{"formula": "amorphous InGaZnO_x (In/Ga/Zn molar ratio 2/3/1)", "case": "In atom (with a share of the trapped electrons; neighbours O at 2.18, 2.19, 2.23 and 2.24 Å; nearest metal Ga at 2.69 Å; 3.87 Å from the defect) at an O vacancy holding one H (charge -1; as H on metal; the missing O was bonded to 1 In, 1 Ga and 2 Zn; nearest metals Zn at 1.8 Å, Zn at 1.9 Å, Ga at 2.1 Å, In at 2.4 Å and In at 3.4 Å)", "xc": "DFT (r2SCAN)", "remark": "such values missed their lab check, which had only other elements; a learned potential made the glass; metals trap two of the electrons, and in HSE06 such forms are almost never as stable as charge +1", "quadrupole coupling C_Q of ¹¹⁵In [MHz]": -162, "field-gradient asymmetry η": 0.87}
{"formula": "rhombohedral BaO3Ti", "sg": "R3m", "case": "N_i", "xc": "hybrid DFT (HSE06)", "distance from the N atom to its nearest neighbour, O (charge +5) [Å]": 1.23, "distance from the N atom to its nearest neighbour, O (charge +3) [Å]": 1.25, "distance from the N atom to its nearest neighbour, O (charge +2) [Å]": 1.35, "distance from the N atom to its nearest neighbour, O (charge 0) [Å]": 1.30, "distance from the N atom to its nearest neighbour, O (charge -1) [Å]": 1.38}
{"formula": "hafnon (HfO4Si)", "case": "Si_Hf-Si_Hf, charge -1, spin 1/2, about C1 symmetry, nucleus: Si with 4 O at 1.67 to 2.07 Å, part of the defect and with the most spin", "xc": "r2SCAN on HSE06 geometries", "remark": "this charge is never the stable one", "net spin on the atom (in its Voronoi cell) [electrons]": 0.580}
{"formula": "Al8As7Sb", "sg": "F-43m", "case": "P_i, an ordered alloy, with the pure elements as reservoirs", "xc": "r2SCAN with HSE06 band edges + a polaron self-interaction correction", "remark": "a lower state may be missing; not checked against measurements", "formation energy with Fermi level in mid gap [eV]": 2.93, "most stable charge with Fermi level in mid gap [e]": 0.00}
{"formula": "Hf", "sg": "P6_3/mmc", "case": "Cr_i", "xc": "DFT (r2SCAN)", "remark": "not checked against measurements", "solution energy (against bulk Cr) [eV]": 2.96}
{"formula": "unmodified NiAl (110) surface", "case": "ordered monolayer of the phosphonic acid C18H39O3P (R-PO(OH)2 → RPO3H* + ½ H2, R = octadecyl)", "xc": "BEEF-vdW on rev-vdW-DF2 geometries", "remark": "not checked against measurements; a small difference, which magnifies errors", "reaction energy per added molecule (on going from 3.46 to 4.33 per nm², negative if favourable) [eV]": -4.5}
{"formula": "freestanding (011)-oriented antipolar Pbca ZrO2 thin film with a thickness of 3 cation layers", "case": "indexed on a 10.1 × 5.3 × 5.1 Å cell, bare", "xc": "r2SCAN+rVV10", "remark": "not checked against measurements; the film left that phase as it relaxed, and what it became depends on the search", "effective coordination number in cation layer 2 (counted from the surface, mean of both faces)": 5.7}
{"formula": "amorphous Ga-Zn oxide (Ga:Zn = 1:2)", "case": "Zn atom (bonded to 5 O at 1.95 to 2.12 Å), defect-free, quenched sample 6", "xc": "LAK on r2SCAN geometries", "remark": "such values missed their lab check; a learned potential made the glass", "quadrupole coupling C_Q of ⁶⁷Zn [MHz]": -22.5}
{"formula": "zinc-blende GeSi", "case": "Au_Si, an ordered alloy, net spin 1 μB at charge 0 and 0 μB at charge -1", "xc": "DFT (r2SCAN)", "remark": "the spin is unsure; from an extrapolated curve; such barriers missed their lab check, and real ones can be far lower", "classical capture barrier from the configuration-coordinate curves (electron capture at charge 0) [eV]": 0.21}
{"formula": "CH2 adsorbed on Rh(111) precovered with 1.9 (MeCp) per nm²", "case": "1.57 nm² cell", "xc": "rev-vdW-DF2", "remark": "this method missed its lab check on clean surfaces", "formation energy (against CH4(g) and H2(g)) [eV]": 0.76}
{"formula": "alpha-quartz SiO2", "sg": "P3221", "case": "interstitial B, net spin 0 μB at charge +3 and 1 μB at charge +2", "xc": "DFT (r2SCAN)", "remark": "one charge is never the lowest (negative U); an unsure charge correction; the carrier changes its orbital on the way; one vibration describes it poorly; from an extrapolated curve; such barriers missed their lab check, and real ones can be far lower", "Marcus capture barrier (electron capture at charge +3) [eV]": 0.06, "Marcus capture barrier (hole capture at charge +2) [eV]": 0.04}
{"formula": "the reaction Co(tmeda)Cl2* + SiH3* → Co(tmeda)Cl* + SiH3Cl* on Co/Si-terminated CoSi2(110)", "case": "tmeda: tetramethylethylenediamine", "xc": "rev-vdW-DF2", "remark": "this method missed its lab check; only an estimate, as no saddle converged; further bonds break past the saddle", "activation barrier from the separately adsorbed reactants [eV]": 0.68}